HSE06 on r2SCAN geometries predicts that an In atom (neighbours O at 2.08, 2.09, 2.10 and 2.33 Å; nearest metal Zn at 3.01 Å; 1.84 Å from the defect) with the most spin in its sphere at an O vacancy (charge +1; the missing O was bonded to 2 In and 2 Zn; nearest metals In at 1.8 Å, In at 2.1 Å, Zn at 2.2 Å, Zn at 2.3 Å and Ga at 3.4 Å) in a-InGaZnO4 at a low density of 5.24 g/cm³ (remark: not checked against measurements; a learned potential made the glass; this method's Ga and In couplings were 30 to 70% too small in two measured radicals; the isotropic part lacks core polarization; this form is never the stable one in HSE06) has a ¹¹⁵In isotropic hyperfine coupling constant of 3405 MHz, a principal hyperfine parameter A_ii of ¹¹⁵In (smallest in magnitude) of 3298 MHz, a ¹¹⁵In hyperfine coupling tensor principal component (intermediate in magnitude) of 3301 MHz and a ¹¹⁵In A-tensor principal value (largest by absolute value) of 3616 MHz.

transition-state theory on rev-vdW-DF2//r2SCAN+rVV10 predicts that the reaction Al (adatom) + Si (top layer) → Al (top layer) + Si (adatom) (an adatom's exchange into the top layer) on adsorbate-free Si(001)-(2×1) strained biaxially by +3.0% in the surface plane (2.51 nm² cell) (remark: not checked against measurements; a bare dimer is flat rather than buckled in some state; its electronic state is in doubt; on this stretched face a flat dimer may be lower) has a base-10 logarithm of the barrier-crossing rate constant in s⁻¹ at 400 °C of 6.7, a base-10 logarithm of the barrier-crossing rate constant in s⁻¹ at 600 °C of 8.1, a base-10 logarithm of the barrier-crossing rate constant in s⁻¹ at 800 °C of 9.0 and a base-10 logarithm of the barrier-crossing rate constant in s⁻¹ at 1000 °C of 9.6.

optB88-vdW//rev-vdW-DF2 predicts that CH2CO(a) → CH2C(a) + O(a) on the Ni(111) facet (remark: the same calculation in rev-vdW-DF2 missed its lab check) has an activation energy from the adsorbed reactant of 1.00 eV and a transition-state energy relative to the gas-phase reactant of -0.33 eV.

r2SCAN+rVV10 predicts that the reaction H* + H* → H2(g) (recombinative desorption) at neighbouring atoms of two dimers in one row (Si-H and Si-H) on otherwise pristine Si(001)-2×1 surface except for one C atom located just underneath the site (2.36 nm² cell) (remark: this method missed its lab check on barriers; a bare dimer is flat rather than buckled in some state; a state with two lone dangling bonds may have a lower, spin-polarized form) has an E_act of 2.69 eV and an E_b,rev referenced to the adsorbed products of 0.49 eV.

r2SCAN + one-dimensional multiphonon theory with HSE06 coupling predicts that substitutional Pt on the Ga site in gallium arsenide (net spin 2 μB at charge +1 and 3 μB at charge 0) (remark: the spin is unsure; from an extrapolated curve; such values missed their lab check badly, and real capture can be far faster) has a direct nonradiative multiphonon hole capture cross section at T = 300 K, initial charge state 0 of 1.8e-14 cm².

LDA gives the anatase polymorph of TiO2 ((001) film at -2% biaxial strain, space group I41/amd, the ideal anatase cell's axes a ≤ b) (remark: not checked against measurements) a unit-cell dimension a of 3.667 Å, a unit-cell edge length b of 3.667 Å, a cell parameter along the c axis of 9.782 Å and a V per formula unit of 32.89 Å^3.

HSE06 gives substitutional Sb on the N site in gallium nitride (charge +1, spin 1/2, about C1 symmetry, nucleus: Ga with 3 N at 1.93 Å and 1 Sb at 2.40 Å, 2.4 Å from the atom with the most spin) (remark: the isotropic part lacks core polarization) an isotropic hyperfine parameter a(⁶⁹Ga) of -43.2 MHz and a b(⁶⁹Ga) (axial hf term, A∥ = a + 2b) of -2.17 MHz.

ωB97M-V/C-PCM//B3LYP-D4 predicts that the reaction of the OH⁻ ion with Si(GeH3)(SiH3)2-H (a cluster model of SiGe) in water that breaks the Si-H bond (3 further explicit waters, etchant at 1 mol/L, associative path) (remark: this method missed its lab check) has a ΔG of the reactant complex vs. separated reactants (25 °C) of 41.8 kJ/mol, a ΔG‡(TS1) vs. separated reactants (Si–O formation, 25 °C) of 44.4 kJ/mol, a ΔG(INT) vs. separated reactants (adduct, 25 °C) of 11.5 kJ/mol, a G(TS2) − G(separated reactants) for the Si–H bond-breaking and H-transfer step at 25 °C of 70.1 kJ/mol and a ΔG(separated reactants → product complex) at 25 °C of -55.0 kJ/mol.

r2SCAN+rVV10 gives the band of the in-plane vibration of H bonded to three Mo (mixed with the up-and-down vibration of H bonded to three Mo; 2 modes per cell) at the reacting site after the step NH3 → NH2* + H* (NH3 dissociates at a bond to H) on Mo(110) (clean) (1.1 nm² cell) (remark: not checked against measurements; the product may have lower forms) an IR intensity per cell with the field normal to the surface of 0.4 km/mol.

PBEsol predicts that planar-constrained hexagonal h-AlN with 16.7% of the cations replaced by La (stress-free, one quasi-random Al40La8N48 cell) (remark: not checked against measurements) has an energy relative to the wurtzite phase of 277.0 meV per formula unit.

scalar-relativistic r2SCAN gives an isolated pair of neutral Tc and Hf atoms (lowest electronic state found, spin-unrestricted) an expectation value of S² at a separation of 0.8 Å of 0.76, an expectation value of S² at a separation of 0.9 Å of 0.75, an expectation value of S² at a separation of 1 Å of 0.75, an expectation value of S² at a separation of 1.1 Å of 0.75, an expectation value of S² at a separation of 1.2 Å of 0.75 and an expectation value of S² at a separation of 1.3 Å of 0.75.

r2SCAN+rVV10 predicts that the band of the bend of H bonded to two Si (the lower in wavenumber of 2 such; one mode per cell) at the reacting site after the step Cl* + H* → HCl(g) (with both atoms from the first of two neighbouring top atoms that aren't dimerised (SiH-Cl and SiH-H); each site atom also has an outer H) on H/Si(001)-(2×1) (fully covered apart from the reacting sites) (2.4 nm² cell) (remark: the product may have lower forms) has a ν̃_harm of 576 cm-1 and a harmonic frequency ω of the deuterated analog (D for H) of 408 cm-1.

LDA + Kubo-Greenwood on PBEsol geometries predicts that a random distribution of osmium vacancies in Os2Al3 (space group I4/mmm) (6.0 per 100 lattice sites, or 15% of the Os sites, atoms at rest, averaged over directions) (remark: not checked against measurements; spin-orbit coupling, which is left out, would probably raise it) has a residual resistivity ρ_0 of 155 μΩ·cm and a residual resistivity per unit defect concentration of 26 μΩ cm per % of sites.

r2SCAN+rVV10//rev-vdW-DF2 predicts that solid W(C8H10NO)2O2 (C8H10NO has SMILES CC(C)([O-])c1ccccn1) (molecular crystal, space group Pbca, 8 formula units per primitive cell) (remark: the same calculation in rev-vdW-DF2 missed its lab check on differences between like compounds) has a static-lattice sublimation energy of 183.7 kJ/mol and an enthalpy of sublimation at 298 K, estimated as the static sublimation energy minus 2RT of 178.8 kJ/mol.

transition-state theory on r2SCAN+rVV10 gives the reaction Ru(dmbd)(CO)3 → Ru(dmbd)(CO)2* + CO* (Ru(dmbd)(CO)3 = tricarbonyl(2,3-dimethylbutadiene)ruthenium) at a full inhibitor layer of acetic acid (bound by AcOH → C2H3O2* + ½ H2; 5.6 per nm²) on clean TiN(100) (1.78 nm² cell, gas at 10 Pa) (remark: not checked against measurements; from a constrained structure, not a true saddle; its electronic state is in doubt; the final products' energy is unknown; with estimated vibrations) a log10(r_net / s⁻¹) per site at 150 °C, competing reactions neglected of -37.0, a log10(r_net / s⁻¹) per site at 250 °C, competing reactions neglected of -30.5 and a log10(r_net / s⁻¹) per site at 350 °C, competing reactions neglected of -26.0.

ωB97M-V//ωB97X-D3(BJ) gives the gas-phase dissociative electron attachment e⁻ + nPrOH → CH3CH2CH2O + H⁻ (parent molecule: 1-propanol) (remark: not checked against measurements) an E_th (thermochemical, 0 K) of 3.57 eV.